formula & system & method & r(Sb-I) [Å] \\
\hline
gaseous antimony triiodide (SbI3) & Sb atom (bonded to 3 I), isolated molecule & r2SCAN+rVV10 & 2.73 \\